Computed values

[r²SCAN] Y5Sc [P-62m, No. 189]: permittivity at 633 nm (ε1) = 0.63, permittivity at 633 nm (ε2) = 20